Simulation summary

CNH adsorbed on W(110) by optB88-vdW//rev-vdW-DF2 (remark: the same calculation in rev-vdW-DF2 missed its lab check) => formation energy relative to CH4(g), NH3(g) and H2(g) 0.44 eV
clean Ru(0001), reaction RuCpEt(CO)2 → Ru(C5H5)Et(CO)* + CO* (RuCpEt(CO)2 = dicarbonyl(cyclopentadienyl)(ethyl)ruthenium) at a full inhibitor layer of acetylacetone (enol) (bound by Hacac → C5H7O2* + ½ H2; 2.5 per nm²), less one molecule per cell,, lateral cell area: 1.57 nm² by optB88-vdW//r²SCAN+rVV10 (remark: not checked against measurements; the top may be a constrained point on the way into the layer) => transition-state energy relative to the separated reactants -0.14 eV, shift of the transition-state energy by the inhibitor, inhibited less uninhibited surface, each at its best site 2.42 eV